DFT results

DFT-r2SCAN gives an O atom (bonded to 2 In and 2 Zn; 3.05 Å from the defect) at an O vacancy holding one H (charge -1; as H on metal; the missing O was bonded to 1 In, 1 Ga and 2 Zn; nearest metals In at 1.7 Å, Zn at 2.1 Å, Zn at 2.2 Å, Ga at 2.6 Å and Ga at 3.5 Å) in amorphous In-Ga-Zn oxide (In:Ga:Zn = 1:1:2) (remark: not checked against measurements; a learned potential made the glass; metals trap two of the electrons, and in HSE06 such forms are almost never as stable as charge +1; without the cell's charged background, about 0.2 eV higher per unit of positive charge; with the core hole its sign may differ) an initial-state O 1s binding-energy shift (relative to its element's mean in the defect-free film) of 0.17 eV and an initial-state O 1s binding-energy shift (relative to the same atom without the defect) of -0.28 eV.
DFT-r2SCAN predicts that an O atom (bonded to 4 In; 3.10 Å from the defect) at an O vacancy (charge +2; the missing O was bonded to 3 In; nearest metals In at 2.0 Å, In at 2.3 Å, Zn at 3.3 Å, In at 3.3 Å and In at 3.6 Å) in In-Zn-O in the amorphous phase (In:Zn at. ratio 2:1) (remark: not checked against measurements; a learned potential made the glass; the structure isn't a minimum in HSE06; includes a lasting rearrangement of the glass; without the cell's charged background, about 0.2 eV higher per unit of positive charge; with the core hole its sign may differ) has an initial-state O 1s binding-energy shift (relative to its element's mean in the defect-free film) of 0.35 eV and an initial-state O 1s binding-energy shift (relative to the same atom without the defect) of 0.15 eV.
DFT-r2SCAN predicts that an O atom (bonded to 4 Zn; 2.61 Å from the defect) at an O vacancy holding two H (charge +2; as one H on metal and a hydroxyl; the missing O was bonded to 4 Zn; nearest metals Zn at 1.8 Å, Zn at 1.9 Å, Zn at 2.1 Å, Zn at 2.4 Å and Zn at 3.4 Å) in Ga-Zn-O in the amorphous phase (Ga:Zn at. ratio 1:2) (remark: not checked against measurements; a learned potential made the glass; without the cell's charged background, about 0.2 eV higher per unit of positive charge; with the core hole its sign may differ) has an initial-state O 1s binding-energy shift (relative to its element's mean in the defect-free film) of 0.58 eV and an initial-state O 1s binding-energy shift (relative to the same atom without the defect) of 0.47 eV.
DFT-r2SCAN predicts that an O atom (neighbours Ga at 1.80 Å (which has 4 O), Ga at 1.81 Å (4 O), Ga at 2.00 Å (4 O); 2.34 Å from the defect) at interstitial H (charge -1; as H on metal; nearest metals Ga at 1.6 Å, Zn at 1.8 Å, Ga at 2.8 Å, Ga at 2.9 Å and Ga at 3.0 Å) in amorphous In-Ga-Zn oxide (In:Ga:Zn = 1:4:1) (remark: not checked against measurements; a learned potential made the glass; usually not the lowest form at this charge; without the cell's charged background, about 0.2 eV higher per unit of positive charge; with the core hole its sign may differ) has an initial-state O 1s binding-energy shift (relative to its element's mean in the defect-free film) of -0.33 eV and an initial-state O 1s binding-energy shift (relative to the same atom without the defect) of -0.95 eV.
DFT-r2SCAN predicts that an O atom (bonded to 2 Ga and 1 Zn; 3.51 Å from the defect) at interstitial H (charge +1; as a hydroxyl; nearest metals Ga at 2.4 Å, Zn at 2.5 Å, Zn at 2.6 Å, Ga at 2.8 Å and Ga at 3.1 Å) in Ga-Zn-O in the amorphous phase (Ga:Zn at. ratio 2:1) (remark: not checked against measurements; a learned potential made the glass; without the cell's charged background, about 0.2 eV higher per unit of positive charge; with the core hole its sign may differ) has an initial-state O 1s binding-energy shift (relative to its element's mean in the defect-free film) of 0.50 eV and an initial-state O 1s binding-energy shift (relative to the same atom without the defect) of 0.23 eV.
DFT-r2SCAN gives an O atom (bonded to 4 Ga; 3.96 Å from the defect) at interstitial H (charge +1; as a hydroxyl; nearest metals Ga at 2.3 Å, Ga at 2.5 Å, Ga at 2.6 Å, Ga at 2.7 Å and Ga at 2.9 Å) in amorphous In-Ga oxide (In:Ga = 1:5) (remark: not checked against measurements; a learned potential made the glass; without the cell's charged background, about 0.2 eV higher per unit of positive charge; with the core hole its sign may differ) an initial-state O 1s binding-energy shift (relative to its element's mean in the defect-free film) of 0.60 eV and an initial-state O 1s binding-energy shift (relative to the same atom without the defect) of 0.20 eV.
DFT-r2SCAN gives an O atom (bonded to 3 In and 1 Ga; 3.85 Å from the defect) at an O vacancy holding one H (charge -1; as H on metal; the missing O was bonded to 1 In, 1 Ga and 1 Zn; nearest metals Zn at 1.7 Å, In at 2.0 Å, Ga at 2.6 Å, Ga at 3.4 Å and Ga at 3.6 Å) in amorphous phase of InGaZnO4 (3 K/ps quench) (remark: not checked against measurements; a learned potential made the glass; metals trap two of the electrons, and in HSE06 such forms are almost never as stable as charge +1; without the cell's charged background, about 0.2 eV higher per unit of positive charge; with the core hole its sign may differ) an initial-state O 1s binding-energy shift (relative to its element's mean in the defect-free film) of 0.02 eV and an initial-state O 1s binding-energy shift (relative to the same atom without the defect) of -0.02 eV.
DFT-r2SCAN predicts that an O atom (neighbours Ga at 1.85 Å (which has 4 O), Ga at 2.00 Å (4 O), In at 2.21 Å (6 O), In at 2.32 Å (5 O); 3.21 Å from the defect) at interstitial H (charge -1; as H on metal; nearest metals In at 1.8 Å, In at 1.9 Å, Ga at 2.9 Å, Ga at 3.0 Å and Ga at 3.1 Å) in amorphous InGaZnO_x (In/Ga/Zn molar ratio 3/2/1) (remark: not checked against measurements; a learned potential made the glass; usually not the lowest form at this charge; includes a lasting rearrangement of the glass; without the cell's charged background, about 0.2 eV higher per unit of positive charge; with the core hole its sign may differ) has an initial-state O 1s binding-energy shift (relative to its element's mean in the defect-free film) of 0.45 eV and an initial-state O 1s binding-energy shift (relative to the same atom without the defect) of 0.47 eV.
DFT-r2SCAN gives an O atom (bonded to 3 Ga; 2.44 Å from the defect) at interstitial H (charge -1; as H on metal; nearest metals Ga at 1.7 Å, Ga at 1.8 Å, Ga at 2.8 Å, Ga at 3.0 Å and Ga at 3.6 Å) in Ga-Zn-O in the amorphous phase (Ga:Zn at. ratio 5:1) (remark: not checked against measurements; a learned potential made the glass; usually not the lowest form at this charge; includes a lasting rearrangement of the glass; without the cell's charged background, about 0.2 eV higher per unit of positive charge; with the core hole its sign may differ) an initial-state O 1s binding-energy shift (relative to its element's mean in the defect-free film) of 0.28 eV and an initial-state O 1s binding-energy shift (relative to the same atom without the defect) of -0.21 eV.
DFT-r2SCAN gives an O atom (bonded to 1 Ga and 3 Zn; 2.76 Å from the defect) at interstitial H (charge -1; as a hydroxyl; nearest metals Zn at 2.3 Å, Zn at 2.3 Å, Ga at 2.4 Å, Zn at 2.4 Å and Zn at 2.6 Å) in amorphous Ga-Zn oxide (Ga:Zn = 1:5) (remark: not checked against measurements; a learned potential made the glass; it may ionize in a larger cell; metals trap two of the electrons, and in HSE06 such forms are almost never as stable as charge +1; without the cell's charged background, about 0.2 eV higher per unit of positive charge; with the core hole its sign may differ) an initial-state O 1s binding-energy shift (relative to its element's mean in the defect-free film) of 0.51 eV and an initial-state O 1s binding-energy shift (relative to the same atom without the defect) of -0.09 eV.
DFT-r2SCAN predicts that an O atom (bonded to 2 In and 1 Ga; 2.60 Å from the defect) at an O vacancy (charge +2; the missing O was bonded to 2 In and 2 Ga; nearest metals Ga at 2.2 Å, Ga at 2.3 Å, In at 2.3 Å, In at 2.4 Å and Ga at 3.6 Å) in In-Ga-O in the amorphous phase (In:Ga at. ratio 3:1) (remark: not checked against measurements; a learned potential made the glass; without the cell's charged background, about 0.2 eV higher per unit of positive charge; with the core hole its sign may differ) has an initial-state O 1s binding-energy shift (relative to its element's mean in the defect-free film) of -0.05 eV and an initial-state O 1s binding-energy shift (relative to the same atom without the defect) of 0.27 eV.
DFT-r2SCAN predicts that an O atom (bonded to 2 In and 1 Ga; 3.79 Å from the defect) at interstitial H (charge -1; as a hydroxyl; nearest metals In at 2.5 Å, In at 2.5 Å, Ga at 2.5 Å, Ga at 2.6 Å and In at 2.6 Å) in In-Ga-O in the amorphous phase (In:Ga at. ratio 1:2) (remark: not checked against measurements; a learned potential made the glass; metals trap two of the electrons, and in HSE06 such forms are almost never as stable as charge +1; without the cell's charged background, about 0.2 eV higher per unit of positive charge; with the core hole its sign may differ) has an initial-state O 1s binding-energy shift (relative to its element's mean in the defect-free film) of -0.53 eV and an initial-state O 1s binding-energy shift (relative to the same atom without the defect) of -0.19 eV.